Simulation summary

Crystal; Space group; Case; Functional; Remark; Net moment [μB per atom]
Li₃CuF₆; #146; -; HSE06; doubtful: the cells may be in different spin or electronic states, so their differences needn't come from the stated change; 0.20
Na2MnF6; P-31m; spins alternating (0001) planes; r2SCANh; -; 0.00